Crystal  Space group  System  Theory  Result
mercury zinc sulfide HgZnS2  R3m  +1% biaxial strain in the (0001) plane  DFT-LDA  average volume per atom 22.0 Å3/atom
Cs2TiCl6  Fm-3m  -  GGA-PBEsol  calculated lowest direct bandgap 2.249 eV
Sc3CoBC3  Cm  -  PET-OMat-S (machine-learned potential)  isotropic shear modulus μ (Hill approximation) 100.7 GPa; Young's modulus E in the Hill approximation 250.7 GPa
In8As5Sb3  Pm  +3% biaxial strain in the (100) plane, other dimensions held  GGA-PBE  strain-induced change in total energy 17.13 meV/atom; ⟨σ∥⟩ (tension positive) 2.654 GPa